We ran DFT (r2SCAN) on a (001)-oriented CaFe2O4-type NaCrTiO4 surface and found that its valence band maximum below the vacuum level is 4.8 eV.